{"compound": "Mg2PbZnS4", "space_group": "P3m1", "method": "MACE-MPA-0 (machine-learned potential)", "lowest optical phonon at the zone centre (negative if imaginary) [cm⁻¹]": 13.85}
{"compound": "trigonal MoSnPt3Se10", "space_group": "P3m1, No. 156", "method": "GFN1-xTB (tight binding)", "lowest optical phonon at the zone centre (negative if imaginary) [cm⁻¹]": -114.3}
{"compound": "monoclinic Ge3Si", "space_group": "P21/m, No. 11", "system": "-1% biaxial strain parallel to (001)", "method": "r2SCAN meta-GGA", "lowest optical phonon at the zone centre (negative if imaginary) [cm⁻¹]": 52.48}
{"compound": "rhombohedral Ti4InGaC2", "space_group": "R-3m, No. 166", "method": "DFT (PBEsol)", "lowest optical phonon at the zone centre (negative if imaginary) [cm⁻¹]": 79.49}
{"compound": "monoclinic Sc8MnCu2", "space_group": "C2/m, No. 12", "method": "MACE-MPA-0 (machine-learned potential)", "lowest optical phonon at the zone centre (negative if imaginary) [cm⁻¹]": 60.36}
{"compound": "orthorhombic Cs2TlBr3", "space_group": "Immm, No. 71", "method": "DFT (PBEsol)", "lowest optical phonon at the zone centre (negative if imaginary) [cm⁻¹]": -32.95, "mean electronic relative permittivity": 3.274, "long-wavelength refractive index (mean over directions)": 1.810}
{"compound": "Ba4Se3", "space_group": "R-3m", "method": "HSE06 hybrid DFT", "lowest optical phonon at the zone centre (negative if imaginary) [cm⁻¹]": 31.81}
{"compound": "monoclinic Ta2Mo9", "space_group": "C2/m, No. 12", "method": "PET-OMat-S (machine-learned potential)", "lowest optical phonon at the zone centre (negative if imaginary) [cm⁻¹]": 105.0}
{"compound": "CdZnS2", "space_group": "P-4m2", "system": "-1.6% biaxial strain in the (110) plane", "method": "DFT (PBEsol)", "lowest optical phonon at the zone centre (negative if imaginary) [cm⁻¹]": 41.74, "mean electronic relative permittivity": 6.269, "long-wavelength refractive index (mean over directions)": 2.504}
{"compound": "orthorhombic MnGa2SbO8", "space_group": "Cmmm, No. 65", "method": "PET-OMat-S (machine-learned potential)", "lowest optical phonon at the zone centre (negative if imaginary) [cm⁻¹]": 80.51}
{"compound": "tetragonal Zr5Mo2", "space_group": "I4/mmm, No. 139", "method": "DFT (PBEsol)", "lowest optical phonon at the zone centre (negative if imaginary) [cm⁻¹]": 61.32}
{"compound": "monoclinic C6H8O2", "space_group": "C2/c, No. 15", "system": "under 2 GPa", "method": "r2SCAN+D3(BJ)", "lowest optical phonon at the zone centre (negative if imaginary) [cm⁻¹]": 54.24}
{"compound": "orthorhombic SrCu3O4", "space_group": "Cmmm, No. 65", "method": "MACE-MPA-0 (machine-learned potential)", "lowest optical phonon at the zone centre (negative if imaginary) [cm⁻¹]": 92.81}
{"compound": "Co3AgCu3", "space_group": "Imm2", "method": "EAM (force field)", "lowest optical phonon at the zone centre (negative if imaginary) [cm⁻¹]": 65.19}
{"compound": "hexagonal FeCd2Al3Ga3", "space_group": "P-62m, No. 189", "method": "MACE-MPA-0 (machine-learned potential)", "lowest optical phonon at the zone centre (negative if imaginary) [cm⁻¹]": 52.82}
{"compound": "orthorhombic NbCo6Ag5", "space_group": "Cmmm, No. 65", "method": "SevenNet-l3i5 (machine-learned potential)", "lowest optical phonon at the zone centre (negative if imaginary) [cm⁻¹]": 27.02}
{"compound": "KNaTa2O6", "space_group": "Amm2", "method": "MACE-MPA-0 (machine-learned potential)", "lowest optical phonon at the zone centre (negative if imaginary) [cm⁻¹]": -26.57}
{"compound": "monoclinic S2As2O9", "space_group": "P21/c, No. 14", "system": "under 0.5 GPa", "method": "r2SCAN+D3(BJ)", "lowest optical phonon at the zone centre (negative if imaginary) [cm⁻¹]": 26.68}
{"compound": "tetragonal NbMoTi6", "space_group": "P4/mmm, No. 123", "method": "MACE-MPA-0 (machine-learned potential)", "lowest optical phonon at the zone centre (negative if imaginary) [cm⁻¹]": 66.70}
{"compound": "rorisite (CaFCl)", "space_group": "P4/nmm", "system": "-1.2% biaxial strain in the (001) plane", "method": "r2SCAN meta-GGA", "lowest optical phonon at the zone centre (negative if imaginary) [cm⁻¹]": 147.5}
{"compound": "trigonal NiAgAu2In2", "space_group": "P3m1, No. 156", "method": "PET-OMat-S (machine-learned potential)", "lowest optical phonon at the zone centre (negative if imaginary) [cm⁻¹]": 24.89}
{"compound": "orthorhombic TiSi", "space_group": "Cmmm, No. 65", "system": "+1% uniaxial deformation along [001]", "method": "r2SCAN meta-GGA", "lowest optical phonon at the zone centre (negative if imaginary) [cm⁻¹]": 145.3}
{"compound": "tetragonal V7Mn", "space_group": "I4/mmm, No. 139", "method": "MACE-MPA-0 (machine-learned potential)", "lowest optical phonon at the zone centre (negative if imaginary) [cm⁻¹]": 162.5}
{"compound": "In5SbAs4", "space_group": "I4/mmm", "method": "PET-OMat-S (machine-learned potential)", "lowest optical phonon at the zone centre (negative if imaginary) [cm⁻¹]": -36.13}
{"compound": "orthorhombic V4CoNi3Si4", "space_group": "Pmm2, No. 25", "method": "DFT (PBEsol)", "lowest optical phonon at the zone centre (negative if imaginary) [cm⁻¹]": 94.72}
{"compound": "cubic TiCuPtAl", "space_group": "F-43m, No. 216", "method": "HSE06 hybrid DFT", "lowest optical phonon at the zone centre (negative if imaginary) [cm⁻¹]": 100.1}
{"compound": "rhombohedral SrZnC2O6", "space_group": "R-3, No. 148", "method": "DFT (PBEsol)", "lowest optical phonon at the zone centre (negative if imaginary) [cm⁻¹]": 82.17, "mean electronic relative permittivity": 3.055, "long-wavelength refractive index (mean over directions)": 1.748, "birefringence (extraordinary less ordinary index)": -0.216}
{"compound": "MnRh2Al4", "space_group": "R-3m", "method": "PET-OMat-S (machine-learned potential)", "lowest optical phonon at the zone centre (negative if imaginary) [cm⁻¹]": 107.5}
{"compound": "rhombohedral CsRb3Gd4O8", "space_group": "R-3m, No. 166", "method": "MACE-MPA-0 (machine-learned potential)", "lowest optical phonon at the zone centre (negative if imaginary) [cm⁻¹]": 57.77}
{"compound": "rhombohedral Ga7NP3As3", "space_group": "R3m, No. 160", "method": "MACE-MPA-0 (machine-learned potential)", "lowest optical phonon at the zone centre (negative if imaginary) [cm⁻¹]": 35.93}
{"compound": "monoclinic C10F4N4S4", "space_group": "P21/c, No. 14", "system": "cell parameters taken from C10H4N4S4", "method": "r2SCAN+D3(BJ)", "lowest optical phonon at the zone centre (negative if imaginary) [cm⁻¹]": 35.46}
{"compound": "monoclinic SnGe6S2Se5", "space_group": "C2/m, No. 12", "method": "PET-MAD-S 1.6 (machine-learned potential)", "lowest optical phonon at the zone centre (negative if imaginary) [cm⁻¹]": -103.5}